Simulation summary

With DFT-r2SCAN, we obtain for Ga2AlTe4 (Fmm2) an electronic density of states near the Fermi level (within about 0.4 eV) of 0.206 states/eV per atom.